First-principles data

hexagonal Mg3Pt (P6_3cm, #185), after r2SCAN structural relaxation | PBEsol + Boltzmann transport with a constant mean free path (remark: the same calculation in r2SCAN missed its lab check; may not be converged) | ordinary weak-field Hall coefficient at 295 K (negative if electron-like) (field along a) 0.661 ×10⁻¹⁰ m³/C | ordinary weak-field Hall coefficient at 295 K (negative if electron-like) (field along c) 0.115 ×10⁻¹⁰ m³/C | ordinary weak-field Hall coefficient at 295 K (negative if electron-like) (averaged over directions) 0.479 ×10⁻¹⁰ m³/C